Simulation summary

amorphous InGaZnO4, Zn atom (bonded to 4 O; 3.65 Å from the defect) at an O vacancy (charge 0; the missing O was bonded to 1 Ga and 2 Zn; nearest metals Zn at 1.6 Å, Ga at 1.7 Å, Zn at 1.8 Å, Zn at 2.7 Å and Zn at 3.3 Å); DFT (r2SCAN) (remark: not checked against measurements; a learned potential made the glass; with the core hole its sign may differ); Zn 1s binding energy shift in the initial-state approximation, relative to the Zn mean in the pristine film: 0.27 eV; defect-induced initial-state shift in the Zn 1s binding energy of the same atom: 0.01 eV